DFT results

Task: estimate the PBEsol result for a (100)-oriented surface of Pd$_{4}$Te (#43) (film 9.6 angstroms in thickness).
Answer: γ$_{surf}$ 1.10 J m-2

Task: estimate the GAM result for a (11-20)-oriented surface of GaAl$_{3}$N$_{2}$P$_{2}$ (#156) (film 7.0 angstroms in thickness) (remark: doubtful: it includes the strain energy of another functional's geometry).
Answer: γ$_{surf}$ 0.41 J m-2

Task: estimate the PBEsol result for a (100)-oriented surface of Ag$_{2}$SnS$_{2}$Te (#36) (film 18.4 angstroms in thickness).
Answer: γ$_{surf}$ 0.19 J m-2

Q: What does r2SCAN give for a (11-20)-oriented surface of Zr$_{2}$Nb$_{2}$CN$_{3}$ (#160) (film 6.4 angstroms in thickness)?
A: The γ$_{surf}$ is 2.76 J m-2.

Q: What does r²SCAN+D3(BJ) give for a (001)-oriented surface of CaSe$_{2}$O$_{5}$ (#15) (film 13.4 angstroms in thickness)?
A: The γ$_{surf}$ is 0.36 J m-2.

Task: estimate the r²SCAN+SOC result for a (100)-oriented surface of TaNb$_{2}$Mo$_{5}$ (#139) (film 11.2 angstroms in thickness).
Answer: γ$_{surf}$ 2.87 J m-2

Q: What does PET-OMat-S (machine-learned potential) give for a (100)-oriented surface of Lu$_{2}$Cu$_{2}$In (#127) (film 7.2 angstroms in thickness)?
A: The γ$_{surf}$ is 1.19 J m-2.

Q: What does r²SCAN+rVV10 give for a (100)-oriented surface of FeSeO$_{4}$ (#31) (film 11.9 angstroms in thickness) (remark: not the ground state; doubtful: it includes the strain energy of another functional's geometry)?
A: The γ$_{surf}$ is 0.63 J m-2.

Task: estimate the r²SCAN+rVV10 result for the (001) surface of Sr2VN3 (C2/c) (18.3 Å film).
Answer: γ$_{surf}$ 1.20 J m-2

Q: What does HSE06 give for a (001)-oriented surface of CdHfF$_{6}$ (#225) (film 8.4 angstroms in thickness)?
A: The γ$_{surf}$ is 0.27 J m-2.

Task: estimate the r²SCAN+D3(BJ)-ATM result for a (110)-oriented surface of Fr$_{2}$RbLuF$_{6}$ (#225) (film 6.8 angstroms in thickness).
Answer: γ$_{surf}$ 0.33 J m-2

Task: estimate the HISS result for a (100)-oriented surface of Zr$_{8}$Au (#139) (film 4.8 angstroms in thickness) (remark: doubtful: it includes the strain energy of another functional's geometry).
Answer: γ$_{surf}$ 1.93 J m-2